According to PET-OMat-S (machine-learned potential), rhombohedral ordered PbS0.5Se0.5 (R-3m) has an E − E(Pmn21) of -3.60 meV per atom.